Task: estimate the RPBE//r²SCAN+rVV10 result for the etch step (*O)2SiF2 + HF(g) + HF(g) → (*O)SiF3 + *OH + HF(g) (HF breaking the Si-O back bond, with a second HF as the proton's relay; once the site has reacted with 1 HF) on α-cristobalite SiO2(101) with 4.9 NH2 per nm² (supercell cross-section 1.63 nm²) (remark: not checked against measurements; a better way to the gas may need less; the surface is metastable, as it has a lower form).
Answer: E_des of the gaseous product 0.10 eV

Q: What does rev-vdW-DF2//r²SCAN+rVV10 give for the etch step *Ga + *AsH2 + HBr(g) → *Ga-Br + AsH3(g) (HBr turning AsH2 into AsH3; once the site has reacted with 2 HBr) on clean (110) facet of GaAs (supercell cross-section 1.35 nm²) (remark: not checked against measurements; a better way to the gas may need less)?
A: The E_des of the gaseous product is 0.84 eV.

Q: What does rev-vdW-DF2//r²SCAN+rVV10 give for the reaction N-Ta(NtBu)(NEt2)2* + NH2 → N-Ta(NtBu)(NEt2)(NEtCHMe)* + NH3 (hydrogen abstraction by a radical; following N-H* + Ta(NtBu)(NEt2)3 → N-Ta(NtBu)(NEt2)2* + HNEt2; the grafted Ta is bonded to one N of the surface) on θ-TaN(0001) terminated by a full layer of NH at the sites of the next N layer (periodic surface cell, 0.89 nm²) (remark: not checked against measurements; its electronic state is in doubt)?
A: The energy required to desorb the gaseous product is 0.16 eV.

Q: What does r²SCAN+rVV10 give for the etch step (*N)2(*NH)Si(OH) + HF(g) + NH3(g) → (*N)(*NH)SiF(OH) + *NH + NH3(g) (HF breaking the Si-N back bond (to *N), with NH3 as the proton's relay) on β-Si3N4(0001) with 6.0 OH and 6.0 NH per nm² (1.50 nm² cell) (remark: not checked against measurements; a better way to the gas may need less; the surface is metastable, as it has a lower form)?
A: The E_des of the gaseous product is 0.36 eV.

Q: What does r²SCAN+rVV10 give for the ligand transfer F* + Htfac → tfac* + HF (tfac = trifluoroacetylacetonate), which hands tfac to a top Hf atom (originally bonded to 5 F and 3 O) on fluorinated m-HfO2(-111), F areal density 18.3 × 10¹⁴ cm⁻² (1.31 nm^2 surface supercell) (remark: not checked against measurements; includes a rearrangement after desorption; the starting site has a lower form; the surface is metastable, as it has a lower form)?
A: The E_des(product) is -0.74 eV.

Task: estimate the RPBE//r²SCAN+rVV10 result for the etch step (*Si)2(*SiH)SiH + Br(g) → (*Si)2(*SiH)Si• + HBr(g) (Br• taking H) on H-terminated Si(100)-(2×1) (one H per dimer atom) (supercell cross-section 1.18 nm²) (remark: not checked against measurements; the product is barely a minimum).
Answer: E_des of the gaseous product 0.05 eV

Task: estimate the rev-vdW-DF2//r²SCAN+rVV10 result for the etch step *RuF3 + *F → RuF4(g) (the Ru is an adatom, and takes F from the terrace) on F-covered Ru(10-10) (1.1 F atoms per nm² on the terrace) (0.92 nm^2 surface supercell) (remark: not checked against measurements; its electronic state is in doubt; r2SCAN+rVV10's magnetism here may be an artefact; the open-shell product is less sure).
Answer: E_des(product) 5.37 eV and desorption energy of the gaseous product relative to its most stable adsorbed state found 5.51 eV

Task: estimate the r²SCAN+rVV10 result for the etch step *NbF + *F → NbF2(g) (the Nb is an adatom, and takes F from the terrace) on F-covered Nb(110) (3.3 F atoms per nm² on the terrace) (1.23 nm^2 surface supercell) (remark: not checked against measurements; the open-shell product is less sure).
Answer: E_des(product) 4.55 eV